Simulation summary

rhombohedral NiSn(BO<sub>3</sub>)<sub>2</sub> (R-3, no. 148), at T = 600 K
functional: r2SCAN+U
lattice thermal conductivity within one 100 nm grain (a): 6.3 W/(m K)
lattice thermal conductivity within one 100 nm grain (b): 6.3 W/(m K)
lattice thermal conductivity within one 100 nm grain (c): 4.5 W/(m K)

rhombohedral Cs<sub>2</sub>Zr(IO<sub>3</sub>)<sub>6</sub> (R-3, no. 148), at T = 300 K
functional: r2SCAN
lattice thermal conductivity within one 100 nm grain (a): 0.86 W/(m K)
lattice thermal conductivity within one 100 nm grain (b): 0.86 W/(m K)
lattice thermal conductivity within one 100 nm grain (c): 0.92 W/(m K)

trigonal Sr<sub>2</sub>CaBi<sub>2</sub> (P-3m1, no. 164), at T = 300 K
functional: r2SCAN+rVV10
lattice thermal conductivity within one 100 nm grain (a): 0.98 W/(m K)
lattice thermal conductivity within one 100 nm grain (b): 0.98 W/(m K)
lattice thermal conductivity within one 100 nm grain (c): 1.1 W/(m K)

rhombohedral Ca<sub>2</sub>AgRuO<sub>6</sub> (R3, no. 146), at T = 300 K
functional: r2SCAN
lattice thermal conductivity within one 100 nm grain (a): 2.8 W/(m K)
lattice thermal conductivity within one 100 nm grain (b): 2.8 W/(m K)
lattice thermal conductivity within one 100 nm grain (c): 2.5 W/(m K)